DFT results

Q: What does r2SCAN+U give for tetragonal Tl2CoPdF6 [#123]?
A: The volume is 15.1 Å³/atom.

Q: What does DFT-HSE06 give for monoclinic diborane [#12]?
A: The computed least direct gap is 6.50 eV.

Q: What does r2SCAN+U give for monoclinic AgMnF5 [#15]?
A: The volume is 13.9 Å³/atom.

Task: estimate the r2SCAN+rVV10 result for cubic Cs2CrSiN4 [#216].
Answer: density 5.20 g/cm³, energy above competing phases -6 meV/atom and cohesive energy 4.42 eV/atom